Bi4S3Te3 (space group Cm), +1.6% biaxial strain in the (100) plane by PBE+D3(BJ) → hole effective mass (harmonic mean over directions) 0.338 m0, elastic strain energy 3.365 meV atom⁻¹, direction-averaged in-plane stress σ_ip (positive for tension) 1.150 GPa
Ni3Fe (space group R-3m), +2% axial strain along [11-20] at fixed cross-section by DFT-PBEsol → average nearest-neighbour interatomic distance 2.464 angstrom, shortest Fe–X distance (X in the first shell) 2.463 angstrom, longest center-to-vertex distance in the Fe coordination polyhedron 2.507 angstrom